First-principles data

Calculations on tetragonal Y-Mg-Zn compound Y3Mg2Zn (P4/mmm) with r²SCAN yield an occupation n_4d per Y atom of 2.5, an occupied Y 4d band center relative to the Fermi level of -1.26 eV, an occupation n_3d per Zn atom of 9.9 and an occupied Zn 3d band center relative to the Fermi level of -7.11 eV.
With r²SCAN, we obtain for tetragonal platinum indium telluride (Pt5InTe) (P4/mmm) an occupation n_5d per Pt atom of 9.0, an occupied Pt 5d band center relative to the Fermi level of -3.45 eV, an occupation n_5s per In atom of 1.1, an occupied In 5s band center relative to the Fermi level of -7.26 eV, an occupation n_5p per In atom of 2.2 and an occupied In 5p band center relative to the Fermi level of -4.94 eV.
With r²SCAN, we obtain for cubic La-Zn-Al compound La2ZnAl (Fm-3m) an occupation n_3p per Al atom of 2.2 and an occupied Al 3p band center relative to the Fermi level of -1.19 eV.
Calculations on orthorhombic lanthanum nickel phosphide (LaNi8P5) (Pmmn) with r²SCAN yield an occupation n_5d per La atom of 2.4, an occupied La 5d band center relative to the Fermi level of -3.59 eV, an occupation n_4f per La atom of 0.3, an occupied La 4f band center relative to the Fermi level of -2.01 eV, an occupation n_3d per Ni atom of 8.9 and an occupied Ni 3d band center relative to the Fermi level of -2.62 eV.
With r²SCAN, we obtain for SrFeRuAs2 (I-4m2) an occupation n_3d per Fe atom of 6.7, an occupied Fe 3d band center relative to the Fermi level of -2.95 eV, an occupation n_4d per Ru atom of 7.5, an occupied Ru 4d band center relative to the Fermi level of -2.69 eV, an occupation n_4s per As atom of 1.7 and an occupied As 4s band center relative to the Fermi level of -11.86 eV.
Calculations on monoclinic Ag-Zn-Al compound AgZn6Al5 (C2/m) with r²SCAN yield an occupation n_4d per Ag atom of 9.8, an occupied Ag 4d band center relative to the Fermi level of -5.94 eV, an occupation n_3d per Zn atom of 10, an occupied Zn 3d band center relative to the Fermi level of -7.92 eV, an occupation n_3p per Al atom of 2.7 and an occupied Al 3p band center relative to the Fermi level of -4.46 eV.
Calculations on orthorhombic dysprosium orthoferrite with r2SCAN+U yield an occupation n_5d per Dy atom of 1.2, a VBM-referenced center of mass of the occupied Dy 5d partial DOS of -3.13 eV, an occupation n_3d per Fe atom of 5.7, a VBM-referenced center of mass of the occupied Fe 3d partial DOS of -5.44 eV, an occupation n_2p per O atom of 5.0 and a VBM-referenced center of mass of the occupied O 2p partial DOS of -2.51 eV.
Calculations on trigonal cesium thallium tungsten sulfide (Cs3TlW2S8) (P-3m1) with r2SCAN+rVV10 yield an occupation n_3p per S atom of 4.6 and a VBM-referenced center of mass of the occupied S 3p partial DOS of -1.75 eV.
Calculations on monoclinic Ba-Sr-Ca compound Ba2Sr5Ca5 (C2/m) with r²SCAN yield an occupation n_5p per Ba atom of 6.0 and an occupied Ba 5p band center relative to the Fermi level of -14.60 eV.
With r²SCAN, we obtain for La2Pt3CuGe4 (P-4m2) an occupation n_5d per La atom of 2.2, an occupied La 5d band center relative to the Fermi level of -2.73 eV, an occupation n_4f per La atom of 0.2, an occupied La 4f band center relative to the Fermi level of -2.02 eV, an occupation n_5d per Pt atom of 8.9 and an occupied Pt 5d band center relative to the Fermi level of -3.94 eV.
With r²SCAN, we obtain for YMg2 (Fd-3m) an occupation n_4d per Y atom of 2.4 and an occupied Y 4d band center relative to the Fermi level of -1.16 eV.
Calculations on orthorhombic Rh-Pd-Pt compound RhPdPt14 (Amm2) with r²SCAN yield an occupation n_4d per Rh atom of 8.1, an occupied Rh 4d band center relative to the Fermi level of -2.73 eV, an occupation n_4d per Pd atom of 9.2, an occupied Pd 4d band center relative to the Fermi level of -2.96 eV, an occupation n_5d per Pt atom of 8.9 and an occupied Pt 5d band center relative to the Fermi level of -3.40 eV.
With r²SCAN, we obtain for LaMoO4F (C2/m) an occupation n_2p per F atom of 5.5, a VBM-referenced center of mass of the occupied F 2p partial DOS of -1.76 eV, an occupation n_2p per O atom of 4.7 and a VBM-referenced center of mass of the occupied O 2p partial DOS of -1.64 eV.
With r²SCAN, we obtain for orthorhombic lanthanum cobalt rhodium silicide (La2CoRhSi4) (Amm2) an occupation n_4d per Rh atom of 8.4, an occupied Rh 4d band center relative to the Fermi level of -3.23 eV, an occupation n_3p per Si atom of 2.8 and an occupied Si 3p band center relative to the Fermi level of -3.53 eV.
With r2SCAN+rVV10, we obtain for monoclinic potassium copper mercury sulfide (KCuHgS2) (P2/c) an occupation n_3p per S atom of 5.1 and a VBM-referenced center of mass of the occupied S 3p partial DOS of -2.62 eV.
Calculations on triclinic C12H21N2NaS (P-1) with r2SCAN+rVV10 yield an occupation n_2p per C atom of 2.9, a VBM-referenced center of mass of the occupied C 2p partial DOS of -5.70 eV, an occupation n_2p per N atom of 3.2, a VBM-referenced center of mass of the occupied N 2p partial DOS of -4.46 eV, an occupation n_1s per H atom of 0.7 and a VBM-referenced center of mass of the occupied H 1s partial DOS of -6.04 eV.
Calculations on C14H24Si2 (C2/m) with r2SCAN+rVV10 yield an occupation n_3p per Si atom of 1.9, an occupation n_2p per C atom of 3.4, a VBM-referenced center of mass of the occupied C 2p partial DOS of -3.28 eV, an occupation n_1s per H atom of 0.7 and a VBM-referenced center of mass of the occupied H 1s partial DOS of -4.93 eV.
With r2SCAN+rVV10, we obtain for monoclinic C11H11N5O7 (Cc) an occupation n_2p per N atom of 2.4 and a VBM-referenced center of mass of the occupied N 2p partial DOS of -7.06 eV.
Calculations on Th2TlH4 (I4/mcm) with r²SCAN yield an occupation n_6d per Th atom of 2.5, an occupied Th 6d band center relative to the Fermi level of -3.76 eV, an occupation n_5f per Th atom of 0.6, an occupied Th 5f band center relative to the Fermi level of -2.24 eV, an occupation n_6s per Tl atom of 1.2 and an occupied Tl 6s band center relative to the Fermi level of -6.92 eV.
With r²SCAN, we obtain for tetragonal Sc-Ru-Ag compound Sc2RuAg2 (I4/mmm) an occupation n_3d per Sc atom of 1.8, an occupied Sc 3d band center relative to the Fermi level of -2.02 eV, an occupation n_4d per Ru atom of 7.5, an occupied Ru 4d band center relative to the Fermi level of -2.13 eV, an occupation n_4d per Ag atom of 9.8 and an occupied Ag 4d band center relative to the Fermi level of -5.23 eV.
With r²SCAN, we obtain for tetragonal Ir-Cr-Ga compound Ir2CrGa (P4/mmm) an occupation n_5d per Ir atom of 8.0, an occupied Ir 5d band center relative to the Fermi level of -3.28 eV, an occupation n_3d per Cr atom of 4.9, an occupied Cr 3d band center relative to the Fermi level of -2.39 eV, an occupation n_4s per Ga atom of 1.0 and an occupied Ga 4s band center relative to the Fermi level of -8.20 eV.
With r2SCAN+rVV10, we obtain for orthorhombic rubidium sodium mercury chloride (Rb2NaHgCl5) (Cmc2_1) an occupation n_4p per Rb atom of 6.0, a VBM-referenced center of mass of the occupied Rb 4p partial DOS of -8.39 eV, an occupation n_5d per Hg atom of 10, a VBM-referenced center of mass of the occupied Hg 5d partial DOS of -4.94 eV, an occupation n_3p per Cl atom of 5.7 and a VBM-referenced center of mass of the occupied Cl 3p partial DOS of -1.03 eV.
Calculations on tetragonal calcium lanthanum nitride (CaLaN) (P4/nmm) with r2SCAN+rVV10 yield an occupation n_5d per La atom of 1.7, an occupied La 5d band center relative to the Fermi level of -2.29 eV, an occupation n_4f per La atom of 0.2, an occupied La 4f band center relative to the Fermi level of -2.29 eV, an occupation n_2p per N atom of 4.1 and an occupied N 2p band center relative to the Fermi level of -2.63 eV.
Calculations on PtAsS (Pca21) with r²SCAN yield an occupation n_5d per Pt atom of 8.7, an occupied Pt 5d band center relative to the Fermi level of -4.35 eV, an occupation n_4s per As atom of 1.7, an occupied As 4s band center relative to the Fermi level of -11.82 eV, an occupation n_4p per As atom of 3.2 and an occupied As 4p band center relative to the Fermi level of -5.04 eV.
With r²SCAN, we obtain for tetragonal lithium yttrium platinum germanide (LiYPtGe2) (I-4m2) an occupation n_4d per Y atom of 2.1, an occupied Y 4d band center relative to the Fermi level of -2.32 eV, an occupation n_5d per Pt atom of 9.0, an occupied Pt 5d band center relative to the Fermi level of -3.59 eV, an occupation n_4s per Ge atom of 1.4 and an occupied Ge 4s band center relative to the Fermi level of -8.99 eV.
With r²SCAN, we obtain for MnRu5 (P-62m) an occupation n_3d per Mn atom of 5.6, an occupied Mn 3d band center relative to the Fermi level of -2.64 eV, an occupation n_4d per Ru atom of 7.2 and an occupied Ru 4d band center relative to the Fermi level of -3.14 eV.
With r²SCAN, we obtain for monoclinic Eu(HF)(BF4)2F (P2_1/m) an occupation n_5d per Eu atom of 0.9, a VBM-referenced center of mass of the occupied Eu 5d partial DOS of -3.54 eV, an occupation n_4f per Eu atom of 6.1, a VBM-referenced center of mass of the occupied Eu 4f partial DOS of -0.65 eV, an occupation n_2p per B atom of 0.8 and a VBM-referenced center of mass of the occupied B 2p partial DOS of -5.25 eV.
Calculations on monoclinic sodium gold plutonium sulfide (Na4AuPu3S8) (C2/m) with r²SCAN yield an occupation n_5d per Au atom of 9.4, an occupied Au 5d band center relative to the Fermi level of -4.17 eV, an occupation n_6d per Pu atom of 2.1, an occupation n_5f per Pu atom of 5.2, an occupied Pu 5f band center relative to the Fermi level of -1.11 eV and an occupation n_3p per S atom of 4.7.
Calculations on tetragonal lutetium tin oxide (Lu5Sn3O) (I4/mcm) with r²SCAN yield an occupation n_5d per Lu atom of 2.0, an occupied Lu 5d band center relative to the Fermi level of -2.87 eV, an occupation n_4f per Lu atom of 14, an occupied Lu 4f band center relative to the Fermi level of -5.50 eV, an occupation n_5s per Sn atom of 1.3 and an occupied Sn 5s band center relative to the Fermi level of -7.89 eV.
Calculations on orthorhombic scandium nickel boride (ScNiB4) (Pbam) with r²SCAN yield an occupation n_3d per Sc atom of 1.8, an occupied Sc 3d band center relative to the Fermi level of -3.67 eV, an occupation n_3d per Ni atom of 8.6, an occupied Ni 3d band center relative to the Fermi level of -3.15 eV, an occupation n_2p per B atom of 2.6 and an occupied B 2p band center relative to the Fermi level of -5.09 eV.
With r²SCAN, we obtain for monoclinic lithium cadmium zinc fluoride (LiCdZn2F8) (C2/m) an occupation n_4d per Cd atom of 9.9, an occupied Cd 4d band center relative to the Fermi level of -5.18 eV, an occupation n_3d per Zn atom of 9.8, an occupied Zn 3d band center relative to the Fermi level of -3.78 eV, an occupation n_2p per F atom of 5.7 and an occupied F 2p band center relative to the Fermi level of -2.27 eV.
With r2SCAN+rVV10, we obtain for monoclinic Sb3PoBr7 (Cm) an occupation n_5s per Sb atom of 2.0, a VBM-referenced center of mass of the occupied Sb 5s partial DOS of -8.10 eV, an occupation n_5p per Sb atom of 2.3, an occupation n_6p per Po atom of 4.0, a VBM-referenced center of mass of the occupied Po 6p partial DOS of -1.94 eV and an occupation n_4p per Br atom of 5.3.